Q: What does HSE06 give for Re<sub>Zn</sub> in ZnO (charge +2, spin 3/2, about Cs symmetry, nucleus: Zn with 4 O at 1.92 to 2.09 Å, 3.06 Å from the atom with the most spin, mean of 2 alike) (remark: the isotropic part lacks core polarization)?
A: The principal ⁶⁷Zn hyperfine value (smallest in size) is 7.46 MHz, the principal ⁶⁷Zn hyperfine value (middle in size) is 7.54 MHz and the principal ⁶⁷Zn hyperfine value (largest in size) is 8.13 MHz.